{"compound": "amorphous In-Ga-Zn-O (In:Ga:Zn = 2:2:1)", "system": "In atom (with a share of the trapped electrons; neighbours O at 2.11, 2.13 and 2.18 Å; nearest metal In at 2.87 Å; 6.32 Å from the defect) at interstitial H (charge -1; as a hydroxyl; nearest metals Ga at 2.6 Å, In at 2.6 Å, Ga at 2.6 Å, In at 2.7 Å and Ga at 3.1 Å)", "method": "HSE06 ΔSCF on r²SCAN geometries", "remark": "not checked against measurements; a learned potential made the glass; it may ionize in a larger cell; metals trap two of the electrons, and in HSE06 such forms are almost never as stable as charge +1; without the cell's charged background, about 0.2 eV higher per unit of positive charge", "EB(In 3d) − ⟨EB(In 3d, defect-free film)⟩ [eV]": -0.73}
{"compound": "melt-quenched amorphous InGaZnO4 (quench rate 3 K/ps)", "system": "In atom (with a share of the trapped electrons; neighbours O at 2.09, 2.18, 2.23 and 2.28 Å; nearest metal Zn at 2.81 Å; 1.86 Å from the defect) at an O vacancy (charge 0; the missing O was bonded to 2 In and 1 Zn; nearest metals Zn at 1.6 Å, In at 1.9 Å, In at 1.9 Å, Ga at 3.3 Å and Zn at 3.6 Å)", "method": "r²SCAN ΔSCF", "remark": "not checked against measurements; a learned potential made the glass", "EB(In 3d) − ⟨EB(In 3d, defect-free film)⟩ [eV]": -0.06}
{"compound": "amorphous In-Ga-Zn-O (In:Ga:Zn = 2:1:2)", "system": "In atom (with a share of the trapped electrons; neighbours O at 2.11, 2.18, 2.34 and 2.39 Å; nearest metal Ga at 2.70 Å; 2.01 Å from the defect) at an O vacancy (charge 0; the missing O was bonded to 3 In and 1 Ga; nearest metals Ga at 1.8 Å, In at 2.0 Å, In at 2.4 Å, In at 2.5 Å and Ga at 3.5 Å)", "method": "HSE06 ΔSCF on r²SCAN geometries", "remark": "not checked against measurements; a learned potential made the glass", "EB(In 3d) − ⟨EB(In 3d, defect-free film)⟩ [eV]": -0.23}
{"compound": "bixbyite In2O3", "space_group": "Ia-3", "system": "W on In's site, charge +3, on the In site with 6 O at 2.13 to 2.23 Å, atom: In with 6 O at 2.13 to 2.40 Å, 3.4 Å from the defect", "method": "PBEsol ΔSCF on r²SCAN geometries", "remark": "such values missed their lab check, which had only other elements", "In 3d binding energy shift with respect to the corresponding site in the pristine bulk [eV]": 1.16, "In 3d binding energy minus its site-averaged value in the defect-free lattice [eV]": 1.13}